We ran r²SCAN on a substitutional fluorine impurity (F_O) in amorphous In-Ga-Zn-O of composition In:Ga:Zn = 1:3:2 (O site, originally CN = 3 with r(O–Ga) = 1.86, 1.89 Å and r(O–In) = 2.19 Å) (remark: a learned potential made the glass; not checked against measurements; one site in one model) and found that its V_O filling energy per ½F2 (charge 0 vacant, +1 occupied, ε_F at the CBM, negative if energy is released) is -4.81 eV and its V_O filling energy per ½F2 (charge +2 vacant, +1 occupied, ε_F at the CBM, negative if energy is released) is -5.13 eV.
We ran LAK on r2SCAN geometries on an O atom (bonded to 2 Ga and 1 Zn; 2.72 Å from the defect) at an O vacancy holding one H (charge -1; as H on metal; the missing O was bonded to 2 Ga and 1 Zn; nearest metals Ga at 1.9 Å, Zn at 2.5 Å, Ga at 2.9 Å, Ga at 3.1 Å and In at 3.6 Å) in amorphous InGaZnO4 (remark: such values missed their lab check; a learned potential made the glass; metals trap two of the electrons, and in HSE06 such forms are almost never as stable as charge +1; includes a lasting rearrangement of the glass) and found that its C_Q(¹⁷O) is 5.68 MHz.
We ran harmonic transition-state theory on optB88-vdW//rev-vdW-DF2 on the elementary step TaNI2* → TaI2* + N* over the nitrogen-terminated (10-11) facet of ε-phase TaN (remark: the same calculation in rev-vdW-DF2 missed its lab check on barriers) and found that its log₁₀ of the forward rate constant k_f (s⁻¹) at 200 °C is -3.0, its log₁₀ of the forward rate constant k_f (s⁻¹) at 300 °C is -0.2, its log₁₀ of the forward rate constant k_f (s⁻¹) at 400 °C is 1.7 and its base-10 logarithm of the per-site reverse rate constant in s⁻¹ at 300 °C and unit coverages is 8.9.
We ran r2SCAN ΔSCF on r2SCAN+rVV10 geometries on a Cl atom (bonded to Si; one of 3 alike) of intact adsorbed Si2Cl6 on hydroxylated monoclinic HfO2(-111), with 2.3 terminal OH and 2.3 bridging OH per nm² (coverage 0.76 per nm²) (remark: not checked against measurements; partly dissociated, with a bond stretched by over 18%; at best metastable, as a reacted form is lower) and found that its ΔE_B(Cl 2p3/2) relative to Si-bonded Cl in Si2Cl6 gas is -1.94 eV, its initial-state Cl 2p3/2 chemical shift referenced to Si-bonded Cl in the free Si2Cl6 molecule is -1.07 eV and its final-state term of ΔBE(Cl 2p3/2) vs. gas-phase Si2Cl6 (reference Cl bonded to Si) is -0.87 eV.
When the gas-phase reaction TiCl3(OEt) → TiHCl3 + MeCHO is calculated with transition-state theory on ωB97M-V//PBE0-D3(BJ) (remark: not checked against measurements; the saddle lies below the separated products), the log10 k∞ (s⁻¹) at 200 °C is -11.4, the log10 k∞ (s⁻¹) at 300 °C is -7.0 and the log10 k∞ (s⁻¹) at 400 °C is -3.9.
We ran r²SCAN on H interstitial in amorphous In-Zn-O (In:Zn = 2:1) (E_F at CBM, ½H2 as reference state, 168-atom structure no. 4) (remark: a learned potential made the glass; the activation energy is too high, to judge by measurements) and found that its E_f + E_m (lowest formation energy, long-range migration barrier), q = +1 is -0.36 eV.
We ran r²SCAN on a Ga atom (bonded to 4 O; 3.36 Å from the defect) at interstitial H (charge -1; as H on metal; nearest metals Zn at 1.7 Å, Zn at 1.8 Å, Zn at 2.6 Å, Zn at 3.3 Å and Zn at 3.3 Å) in amorphous Ga-Zn-O with Ga:Zn = 1:5 (remark: such values missed their lab check; a learned potential made the glass; usually not the lowest form at this charge) and found that its ⁷¹Ga quadrupolar coupling constant C_Q is 9.7 MHz and its asymmetry parameter of the nuclear quadrupole interaction is 0.11.
We ran ωB97X-D3(BJ) on gaseous Pt(MeCp)Me3⁻ (doublet, rearranged, anion of: trimethyl(methylcyclopentadienyl)platinum) and found that its shortest Pt–C interatomic distance is 2.064 Å.
We ran r²SCAN on an In atom (bonded to 5 O and 1 H; to 5 O without the defect; 1.93 Å from the defect) at an O vacancy holding one H (charge +1; as H on metal; the missing O was bonded to 3 In and 1 Zn; nearest metals Zn at 1.6 Å, In at 2.1 Å, In at 2.6 Å, Zn at 3.0 Å and In at 3.0 Å) in amorphous In-Ga-Zn oxide (In:Ga:Zn = 5:1:3) (remark: such values missed their lab check, which had only other elements; a learned potential made the glass) and found that its QCC C_Q for In-115 is 125 MHz and its asymmetry parameter of the nuclear quadrupole interaction is 0.37.
We ran harmonic transition-state theory on RPBE//rev-vdW-DF2 on decomposition of adsorbed Zn(C2H5)Cl to adsorbed ZnCl and adsorbed C2H5 on the Ru(0001) surface (remark: only an estimate, as no saddle converged; a reactant or product has no intact minimum) and found that its base-10 logarithm of the per-site reverse rate constant in s⁻¹ at 300 °C and unit coverages is 1.2.
When the third transition state in the aqueous cleavage of the Si-O bond of Si(OH)3-OSiH3 (a cluster model of SiO2) by water (6 further explicit waters, in pure water, associative path; at this point: Si-O breaks) is calculated with B3LYP-D4/C-PCM, the Si–O distance to the leaving group is 2.188 Å and the imag. freq. (abs. value) is 123 cm⁻¹.
When In on Si's site next to interstitial C in diamond cubic Si (space group Fd-3m) (charge 0, spin 1/2, about Cs symmetry, nucleus: Si with 1 C at 1.80 Å, 3 Si at 2.33 to 2.48 Å and 1 In at 3.02 Å, 1.8 Å from the atom with the most spin) is calculated with HSE (remark: sensitive to the k-mesh; rough, as it's sensitive to the k-mesh; the isotropic part lacks core polarization), the isotropic hyperfine constant a(²⁹Si) is 36.7 MHz and the A_dip(²⁹Si) (A∥ = A_iso + 2A_dip) is -1.15 MHz.
When SiH2I2 adsorbed on Co/Si-terminated CoSi(100) is calculated with r2SCAN+rVV10//rev-vdW-DF2 (remark: the same calculation in rev-vdW-DF2 missed its lab check; an adsorbate has partly split; some starts fell apart, so it may be short-lived; the slab's lower magnetic state isn't used), the E_ads (negative if bound) is -2.73 eV and the energy of formation from HI(g), SiH4(g) and H2(g) is -4.14 eV.
When the removal of one surface atom as InCl3(g) on hydroxylated bixbyite In2O3(111) (3.4 bridging OH/nm²) after adsorption of 3.4 HCl/nm² (1.78 nm² supercell) is calculated with r2SCAN+rVV10 (remark: not checked against measurements; a rebuilt layer, which a real surface needn't reach; an upper bound), the ΔE_removal at the most favorable site found, with any ligands drawn from the surface is 4.37 eV.
We ran DLPNO-CCSD(T)/CBS//B3LYP-D4 plus ωB97M-V/SMD solvation on the hydrolytic cleavage of the Si-Si bond of Si(OH)3-SiH3 in liquid water (cluster model for Si) (1 further explicit water, in pure water, associative path) (remark: this method missed its lab check; in ωB97M-V/SMD it lies below a neighboring minimum, so is no barrier from that side) and found that its Gibbs free energy change at 25 °C from the separated reactants to transition state 1 (Si-O bond-forming step) is 71.0 kJ mol⁻¹.
When the dissociation of adsorbed HCOOH into adsorbed CHOH and O on Br-precovered Mo(110) (5.3 Br atoms per nm²) (supercell area of 1.12 nm²) is calculated with harmonic transition-state theory on rev-vdW-DF2 (remark: this method missed its lab check on clean surfaces' barriers; the barrier may be too high, as the path starts above the reactants' lowest state; any barrier to entering the layer is left out), the log10 of the unblocked reaction probability per gas-surface encounter at 300 °C (no blocking by the layer) is 0.0.
When a Pd(C) center in cubic diamond (carbon) (defect charge -1, spin moment 3 μ_B, concentration 1·10²⁰ cm⁻³, neglecting scattering by free electrons and holes) is calculated with PBEsol (partly with r2SCAN force constants) + T-matrix and Boltzmann transport (remark: the same calculation in r2SCAN missed its lab check on dopants that give free carriers; leaves out scattering by the defect's spin or reorientation; from a small supercell, whose images affect the defect strongly), the mean phonon-defect scattering rate at 4 THz (mass perturbation only) is 4.8 ns⁻¹, the mean phonon-defect scattering rate at 6 THz (mass perturbation only) is 74 ns⁻¹, the mean phonon-defect scattering rate at 8 THz (mass perturbation only) is 850 ns⁻¹, the mean phonon-defect scattering rate at 12 THz (mass perturbation only) is 110 ns⁻¹, the mean phonon-defect scattering rate at 16 THz (mass perturbation only) is 61 ns⁻¹ and the mean phonon-defect scattering rate at 24 THz (mass perturbation only) is 80 ns⁻¹.
We ran r2SCAN + T-matrix and Boltzmann transport on a N(P) center in gallium(III) phosphide (GaP) (charge state 0, 1×10²⁰ defects per cm³) (remark: this method missed its lab check) and found that its lattice contribution to thermal conductivity at room temperature including boundary scattering with L_b = 20 nm is 7.11 W/(m K), its lattice contribution to thermal conductivity at room temperature including boundary scattering with L_b = 100 nm is 18.1 W/(m K) and its lattice contribution to thermal conductivity at room temperature including boundary scattering with L_b = 1000 nm is 44.6 W/(m K).
We ran r2SCAN+rVV10 on AlMe3 adsorbed on bare C54-TiSi2(001) (undissociated, 0.64 molecules/nm²) (remark: not checked against measurements; the thin slab distorts; counts from the monomer, though the vapour can be largely dimers; the surface is metastable, as it has a lower form; a bond of the surface opens) and found that its adsorption energy E_ads (negative = exothermic) is -1.95 eV.
When HfCl4 adsorbed on a full inhibitor layer of methanesulfonic acid (bound by MeSO3H + NH2* → CH3SO3* + NH3; 3.4 per nm²) on amorphous Si3N4 with 4.3 NH2 and 4.3 NH per nm² (1.16 nm² cell, gas at 10 Pa) is calculated with transition-state theory on HSE06-D3(BJ)//r2SCAN+rVV10 (remark: not checked against measurements; one patch of a glass that a learned potential made; the slab has a lower form; with estimated vibrations), the log₁₀ of the equilibrium fractional surface coverage of the undissociated molecule at 250 °C, reactions excluded is 0.0.
We ran r2SCAN+rVV10 on one Zr atom on free-standing graphene with a divacancy whose 4 rim atoms are alternately substituted by N and O (activated state for permeation through the membrane) and found that its distance from the sheet's mid-plane is 0.80 Å, its Q_B(Zr) is 1.83 e, its nearest-neighbor Zr–O distance is 2.03 Å, its nearest-neighbor Zr–N distance is 2.08 Å, its nearest-neighbor Zr–C distance is 2.56 Å and its energy cost of deforming the sheet is 2.22 eV.
When nitrogen trapped by the aluminum vacancy in tetragonal copper dialuminide (CuAl2) (space group I4/mcm, No. 140) (nitrogen with 4 Al in its first coordination shell) is calculated with r²SCAN, the net Bader charge of nitrogen is -2.42 e and the volume of the N atom's Bader basin is 16.1 Å3.
We ran r2SCAN+rVV10 on the tetragonal (P42/nmc) phase of Hf0.5Zr0.5O2 doped with Gd on 18.8% of cation sites, with 4.69% of the O sites vacant for charge compensation (fully relaxed, single Hf13Zr13Gd6O61 SQS) (remark: not checked against measurements; the tetragonal cell is distorted, and is tetragonal only on average; nearer to cubic than to tetragonal) and found that its orientationally averaged ε_∞ is 4.76.
We ran r2SCAN+rVV10 on one Ru atom on free-standing monolayer h-BN with a V_B + 3 O complex (single B vacancy, 3 rim atoms replaced by O) (adsorption configuration, supercell of 71 atoms excluding the adatom) and found that its absolute HOMO level on the vacuum scale, atom side is -3.92 eV and its LUMO level, with the atom-side vacuum level as zero is -2.69 eV.